{"compound": "Ta-terminated rock-salt TaN(111) barrier layer of 7 atomic planes between bcc W(110) leads", "system": "films in order from the bottom, supercell of 6/5/6 surface cells, strained ≤ 1.3% to match, close-packed rows of each film at 19° then 19° to those of the film below", "method": "DFT (PBEsol)", "remark": "the same calculation in r2SCAN missed its lab check; an idealized interface", "adhesion strength as work of adhesion, TaN to overlying W [J m-2]": 5.66}
{"compound": "bcc W(110) / D513 Ni2Al3(11-20) junction", "system": "stack order bottom → top, 9:2 coincidence-lattice match, strained by at most 1.6%, twist angle 12° between consecutive crystals' close-packed rows", "method": "RPBE", "remark": "the same calculation in r2SCAN missed its lab check; an idealized interface", "work of adhesion between lower W and upper Ni2Al3 [J m-2]": 3.35}
{"compound": "the CsCl-type NiAl(110) / C54 TiSi2(001) junction", "system": "listed from the bottom up, matched at 8:5 surface cells, strained by up to 1.9%, each crystal's close-packed rows turned from the last one's by 24°, with a the shortest axis and c the longest", "method": "DFT (PBEsol)", "remark": "the same calculation in r2SCAN missed its lab check; an idealized interface", "work of adhesion between NiAl (bottom) and TiSi2 (top) [J m-2]": 2.92}
{"compound": "fcc Cu(111) / Rh2Si-terminated MnP-type RhSi(101) junction", "system": "stack order bottom → top, 20:4 coincidence-lattice match, strained by at most 1.8%, twist angle 10° between consecutive crystals' close-packed rows", "method": "r2SCAN meta-GGA", "remark": "this method missed its lab check; an idealized interface", "work of adhesion between lower Cu and upper RhSi [J m-2]": 2.67}
{"compound": "the fcc Ir(111) / 1 atomic plane of bcc W(110) / fcc Ir(111) junction", "system": "listed from the bottom up, matched at 15:14:15 surface cells, strained by up to 1.8%, each crystal's close-packed rows turned from the last one's by 11° then 11°, the two leads twinned", "method": "DFT (PBEsol)", "remark": "the same calculation in r2SCAN missed its lab check; an idealized interface; a layer is distorted or partly rebuilt", "work of adhesion between the tungsten and the upper iridium [J m-2]": 7.05}
{"compound": "the CsCl-type RhAl(110) / 4 atomic planes of rock-salt TiN(001) / CsCl-type RhAl(110) junction", "system": "listed from the bottom up, matched at 7:10:7 surface cells, strained by up to 1%, each crystal's close-packed rows turned from the last one's by 9° then 9°", "method": "DFT (PBEsol)", "remark": "the same calculation in r2SCAN missed its lab check; an idealized interface", "W_ad between TiN and the overlying RhAl [J m-2]": 1.49}
{"compound": "CsCl-type NiAl(110) / one sheet of h-BN / CsCl-type NiAl(110) junction", "system": "layers listed bottom up, coincidence at 9:20:9 surface cells, strain ≤ 1.6%, successive twists 14° then 14° between close-packed directions, zigzag direction for the 2D sheet", "method": "vdW-DF-cx", "remark": "the same calculation in r2SCAN missed its lab check; an idealized interface; a lower structure may exist", "work of adhesion (between the h-BN and the upper NiAl) [J/m²]": 0.39}
{"compound": "bcc Mo(110)/CsCl-type RuAl(110) interface", "system": "bottom-to-top order, commensurate at 4:2 surface unit cells, ≤2.8% strain, close-packed directions aligned", "method": "r2SCAN meta-GGA", "remark": "this method missed its lab check; an idealized interface; it has moments that may be an artifact", "work of adhesion between lower Mo and upper RuAl [J m-2]": 5.54}
{"compound": "fcc Rh(111) / Al-terminated θ-CuAl2(110) junction", "system": "bottom-to-top order, commensurate at 3:1 surface unit cells, ≤2.6% strain, close-packed directions aligned", "method": "RPBE", "remark": "the same calculation in r2SCAN missed its lab check; an idealized interface", "work of adhesion between lower Rh and upper CuAl2 [J m-2]": 3.09}
{"compound": "fcc Rh(111) / δ-Ni2Si(010) junction", "system": "stack order bottom → top, 11:2 coincidence-lattice match, strained by at most 1.7%, twist angle 1° between consecutive crystals' close-packed rows", "method": "r2SCAN meta-GGA", "remark": "this method missed its lab check; an idealized interface; it has moments that may be an artifact", "work of adhesion between lower Rh and upper Ni2Si [J m-2]": 4.16}
{"compound": "FCC Ir (111)/BCC Mo (110) (4 atomic layers)/FCC Ir (111) stack", "system": "stack listed bottom to top, 15:14:15 surface unit cells, maximum strain 1.4%, twist between close-packed rows of successive crystals 11° then 11°, leads aligned", "method": "RPBE", "remark": "the same calculation in r2SCAN missed its lab check; an idealized interface", "work of adhesion between the molybdenum and the upper iridium [J m-2]": 4.39}
{"compound": "hcp Ti(0001) / C54 TiSi2(001) junction", "system": "written from lowest layer to highest, supercell of 19:7 surface cells, strained by no more than 0.9%, each crystal's close-packed rows at 11° to those just beneath, a-axis shortest, c-axis longest", "method": "r2SCAN meta-GGA", "remark": "this method missed its lab check; an idealized interface", "work of adhesion between lower Ti and upper TiSi2 [J m-2]": 3.74}
{"compound": "Nb/Ru interface with (110)_bcc ∥ (0001)_hcp", "system": "stack order bottom → top, 9:11 coincidence-lattice match, strained by at most 0.1%, twist angle 5° between consecutive crystals' close-packed rows", "method": "DFT (PBEsol)", "remark": "the same calculation in r2SCAN missed its lab check; an idealized interface", "W_ad of the Nb/Ru interface with Nb below [J m-2]": 5.08}
{"compound": "bcc Mo(110) / Pnma Ru2Si(010) junction", "system": "stack order bottom → top, 11:2 coincidence-lattice match, strained by at most 0.4%, twist angle 6° between consecutive crystals' close-packed rows", "method": "RPBE", "remark": "the same calculation in r2SCAN missed its lab check; an idealized interface", "work of adhesion between lower Mo and upper Ru2Si [J m-2]": 3.85}
{"compound": "C54 TiSi2(001) / C11b WSi2(110) junction", "system": "listed from the bottom up, strained by up to 2.7%, close-packed rows parallel, with a the shortest axis and c the longest", "method": "DFT (PBEsol)", "remark": "the same calculation in r2SCAN missed its lab check; an idealized interface", "work of adhesion between TiSi2 (bottom) and WSi2 (top) [J m-2]": 4.57}
{"compound": "coincidence interface of Cu(111) with N-terminated wurtzite AlN(000-1)", "system": "13:9 supercell match, relative rotation 13.9°, with the strain (-2.2% and -2.2%) applied to AlN", "method": "DFT (PBEsol)", "remark": "the same calculation in r2SCAN missed its lab check; an idealized interface; the clean interface may be only metastable", "work of adhesion [J m-2]": 3.56, "separation energy of the interface, with interfacial atoms staying on their original sides [J m-2]": 4.32}
{"compound": "junction with 4 atomic layers of bcc Ta(110) sandwiched between two bcc W(110) electrodes", "system": "stack given from the bottom up, maximum strain 2.7%, parallel close-packed rows", "method": "RPBE", "remark": "the same calculation in r2SCAN missed its lab check; an idealized interface", "work of adhesion between the tantalum and the upper tungsten [J m-2]": 5.67}
{"compound": "N-terminated rock-salt TiN(111) barrier layer of 7 atomic planes between bcc W(110) leads", "system": "listed bottom to top, 10:9:10 surface-cell match, strain ≤ 1.3%, close-packed rows parallel", "method": "r2SCAN meta-GGA", "remark": "this method missed its lab check; an idealized interface", "adhesion strength as work of adhesion, TiN to overlying W [J m-2]": 4.44}
{"compound": "coincidence interface of Ir(111) with Ti-terminated TiN(111)", "system": "16:13 supercell match, relative rotation 13.9°, with the strain (0.8% and 0.8%) applied to TiN", "method": "r²SCAN+rVV10", "remark": "the same calculation in r2SCAN missed its lab check; an idealized interface", "work of adhesion [J m-2]": 6.51}
{"compound": "FCC Cu (111)/BCC Mo (110) (4 atomic layers)/FCC Cu (111) stack", "system": "stack listed bottom to top, 10:8:10 surface unit cells, maximum strain 1.1%, twist between close-packed rows of successive crystals 6° then 6°, leads aligned", "method": "r2SCAN meta-GGA", "remark": "this method missed its lab check; an idealized interface", "work of adhesion between the molybdenum and the upper copper [J m-2]": 3.59}
{"compound": "the fcc Ir(111) / 4 atomic planes of W2N (fcc metal with ordered N in half of its octahedral holes)(001) / fcc Ir(111) junction", "system": "listed from the bottom up, matched at 15:5:15 surface cells, strained by up to 2.8%, each crystal's close-packed rows turned from the last one's by 4° then 4°, the two leads aligned", "method": "DFT (PBEsol)", "remark": "the same calculation in r2SCAN missed its lab check; an idealized interface; a layer is distorted or partly rebuilt", "adhesion strength as work of adhesion, W2N to overlying Ir [J m-2]": 4.73}
{"compound": "fcc Cu/fcc Ir (111) interface", "system": "lowest-energy arrangement of 3 small cells, stack read upward, surface cells matched 13:12, imposed strain up to 1.7%, close-packed-row misorientation 16°, two-plane interfacial mixing by random swaps of ~25% of those planes' atoms", "method": "DFT (PBEsol)", "remark": "the same calculation in r2SCAN missed its lab check; the mixing is imposed, and needn't be stable", "work of adhesion (W_adh) between the lower copper and upper iridium slabs, including the energy to unmix the interface [J m-2]": 3.35}
{"compound": "bcc Mo(110) / I4/mmm Pt2Si(112) junction", "system": "stack order bottom → top, 6:2 coincidence-lattice match, strained by at most 2.9%, twist angle 16° between consecutive crystals' close-packed rows", "method": "DFT (PBEsol)", "remark": "the same calculation in r2SCAN missed its lab check; an idealized interface", "work of adhesion between lower Mo and upper Pt2Si [J m-2]": 3.91}
{"compound": "W2N (fcc metal with ordered N in half of its octahedral holes)(001) / bcc W(110) junction", "system": "stack order bottom → top, 3:8 coincidence-lattice match, strained by at most 2.3%, twist angle 8° between consecutive crystals' close-packed rows", "method": "r2SCAN meta-GGA", "remark": "this method missed its lab check; an idealized interface; it has moments that may be an artifact; a lower structure may exist", "work of adhesion between W2N (bottom) and W (top) [J m-2]": 5.05}